When the Mo2W3(001) surface (space group C2/m, No. 12) (5.0-Å-thick slab) is calculated with DFT (PBEsol), the work function is 3.92 eV.

We ran DFT (PBE) on Ru6LaDyB3C (space group P-6m2, No. 187) and found that its volume is 13.3 Å³ per atom.

We ran MACE-MPA-0 (machine-learned potential) on Sc2PdPtSb2 (space group P-4m2) and found that its volume is 21.6 Å³ per atom.

We ran DFT (PBE) on a neutral F self-interstitial (F_{i}) in SrCaF4 (space group R-3m, No. 166) (24-atom simulation cell, with respect to the elemental phases) (remark: doubtful: it includes the strain energy of another functional's geometry) and found that its formation energy is 0.96 eV.

We ran DFT (PBE) on a (111) film of Fe (about 8 Å thick) and found that its work function is 3.84 eV.

When Cu substituting for Al in Al3Ir (space group P63/mmc) (1 in 36) is calculated with PET-OMat-S (machine-learned potential), the substitution energy is -0.35 eV.

We ran DFT-LDA on a nanosheet of WSSe (space group P-3m1, No. 164) (2-layer-thick film) and found that its ionization potential is 4.71 eV.

When NbTaO5 (space group P21/m, No. 11) is calculated with r2SCAN+D3(BJ)-ATM, the volume is 13.8 Å³ per atom.

We ran DFT-LDA on the SnSi2Ge3(010) surface (space group Imm2, No. 44) (H-capped slab of thickness 18.2 Å) and found that its calculated smallest direct gap is 0.530 eV.

We ran PW91 on a (010) film of SnSiO4 (about 9 Å thick ({100} on the underlying tetragonal axes), with Se for the outermost O) and found that its ionization potential is 5.50 eV.

We ran WC on an As substitutional on Si (As_{Si}) in ditantalum silicide (space group I4/mcm, No. 140) (with 25% arsenic) and found that its density of states within about 0.4 eV of the Fermi level is 0.627 states/eV per atom.

When Hg2SSe (space group P3m1) is calculated with PET-OMAD-S (machine-learned potential), the formation energy is -0.19 eV per atom.